Computed values

Compound; Symmetry; Functional; Net moment [μB per atom]; expt.
tetragonal MnCo2Pt3Ni2; P4mm, no. 99; DFT (r2SCAN); 1.26; -
cubic Co; Fm-3m, no. 225; DFT (r2SCAN); 1.86; saturation moment per atom = 1.7 μB (fcc, bulk phase value)